- an O vacancy near the interface of HfO2/SiO2 on Si0.75Ge0.25(001) strained to Si, 0.3 Å into the Si0.75Ge0.25 from interface 1, the upper (001) face of Si0.75Ge0.25 against SiO2, total charge 0, reaction: among the atoms of Si-Si + HCl, a step that breaks Si-Si and O-H and forms Si-H and Si-H: HISS (remark: one path at one site in one model; a more direct path may be much lower; not checked against measurements) transition-state energy relative to the isolated neutral site and gas-phase HCl 1.15 eV
- regular silicon-silicon bond close to the Si(001)/nitrided SiO2 interface, 1.2 Å into the Si from interface 1, total charge 0, reaction: Si-Si + HCl → Si-Cl + H-Si: RPBE (remark: one path at one site in one model; a route with other bond changes is lower; more than one step, with one saddle converged; not checked against measurements) transition-state energy relative to the isolated neutral site and gas-phase HCl 2.21 eV